First-principles data

Task: estimate the PBEsol result for B migration by the interstitial mechanism in HfSiO4 (I41/amd) (path: the lowest for long-range travel along one line, charge -1) (remark: a rival form or path lies close; not checked against measurements).
Answer: migration volume (positive if pressure raises the barrier) -7.9 Å³, slope of the migration barrier with tensile biaxial strain in the (001) plane 198 meV/%, slope of the migration barrier with tensile strain under uniaxial stress along [100] (minimum over orientations) -14 meV/% and slope of the migration barrier with tensile strain under uniaxial stress along [100] (maximum over orientations) 200 meV/%

Task: estimate the r2SCAN result for Al diffusing interstitially in cubic diamond (carbon) (path: the lowest for long-range travel, charge +3) (remark: this method missed its lab check).
Answer: migration volume (positive if pressure raises the barrier) 1.6 Å³, slope of the migration barrier with tensile biaxial strain in the (001) plane -79 meV/%, slope of the migration barrier with tensile strain under uniaxial stress along [110] (minimum over orientations) -159 meV/% and slope of the migration barrier with tensile strain under uniaxial stress along [110] (maximum over orientations) 81 meV/%

Q: What does PBEsol give for P diffusing interstitially in α-calcium fluoride (path: the lowest for long-range travel within one plane, charge -1) (remark: a rival form or path lies close; not checked against measurements)?
A: The migration volume (positive if pressure raises the barrier) is -1.5 Å³, the slope of the migration barrier with tensile biaxial strain in the (001) plane (minimum over orientations) is -92 meV/%, the slope of the migration barrier with tensile biaxial strain in the (001) plane (maximum over orientations) is 64 meV/%, the slope of the migration barrier with tensile strain under uniaxial stress along [110] (minimum over orientations) is -133 meV/% and the slope of the migration barrier with tensile strain under uniaxial stress along [110] (maximum over orientations) is 85 meV/%.

Q: What does r2SCAN give for Si diffusing interstitially in zinc-blende gallium phosphide (path: the lowest for long-range travel, charge +2) (remark: a rival form or path lies close; not checked against measurements)?
A: The migration volume (positive if pressure raises the barrier) is -0.9 Å³, the slope of the migration barrier with tensile biaxial strain in the (001) plane (minimum over orientations) is -12 meV/%, the slope of the migration barrier with tensile biaxial strain in the (001) plane (maximum over orientations) is 41 meV/%, the slope of the migration barrier with tensile strain under uniaxial stress along [110] (minimum over orientations) is -91 meV/% and the slope of the migration barrier with tensile strain under uniaxial stress along [110] (maximum over orientations) is 79 meV/%.

Q: What does r2SCAN give for Ge diffusing interstitially in 4H-silicon carbide (path: the lowest for long-range travel within one plane, charge +2) (remark: a rival form or path lies close; not checked against measurements)?
A: The migration volume (positive if pressure raises the barrier) is 1.8 Å³, the slope of the migration barrier with tensile biaxial strain in the (001) plane is -95 meV/%, the slope of the migration barrier with tensile strain under uniaxial stress along [100] (minimum over orientations) is -80 meV/% and the slope of the migration barrier with tensile strain under uniaxial stress along [100] (maximum over orientations) is 25 meV/%.

Q: What does r2SCAN give for Ti diffusing interstitially in zinc-blende gallium arsenide (#216) (path: the lowest for long-range travel, charge +1) (remark: this method missed its lab check)?
A: The migration volume (positive if pressure raises the barrier) is 11.9 Å³, the slope of the migration barrier with tensile biaxial strain in the (001) plane (minimum over orientations) is -63 meV/%, the slope of the migration barrier with tensile biaxial strain in the (001) plane (maximum over orientations) is -58 meV/%, the slope of the migration barrier with tensile strain under uniaxial stress along [110] (minimum over orientations) is -54 meV/% and the slope of the migration barrier with tensile strain under uniaxial stress along [110] (maximum over orientations) is -2 meV/%.

Task: estimate the PBEsol result for vacancy-assisted diffusion of substitutional Ga on Rh sites in face-centered cubic rhodium (path: the lowest for long-range travel) (remark: this method missed its lab check).
Answer: migration volume (positive if pressure raises the barrier) 2.1 Å³, slope of the migration barrier with tensile biaxial strain in the (111) plane (minimum over orientations) -76 meV/%, slope of the migration barrier with tensile biaxial strain in the (111) plane (maximum over orientations) -33 meV/%, slope of the migration barrier with tensile strain under uniaxial stress along [100] (minimum over orientations) -112 meV/% and slope of the migration barrier with tensile strain under uniaxial stress along [100] (maximum over orientations) 33 meV/%

Task: estimate the r2SCAN result for Cr diffusing interstitially in monoclinic IGZO (#10) (with its cations ordered, path: the lowest for long-range travel along one line, charge +3) (remark: depends on the cell's size; a rival form or path lies close; not checked against measurements).
Answer: migration volume (positive if pressure raises the barrier) -1.5 Å³